| compound | symmetry | case | theory | remark | lowest principal value of the elastic dipole (positive if it expands the crystal) (charge -1, Fermi level at the valence band top) [eV] | middle principal value of the elastic dipole (positive if it expands the crystal) (charge -1, Fermi level at the valence band top) [eV] | highest principal value of the elastic dipole (positive if it expands the crystal) (charge -1, Fermi level at the valence band top) [eV] |
|---|---|---|---|---|---|---|---|
| β-Si3N4 | P63/m | Si on N's site next to interstitial O, in its lowest form at each charge | HSE06 hybrid DFT | not checked against measurements | 20.3 | 23.1 | 34.7 |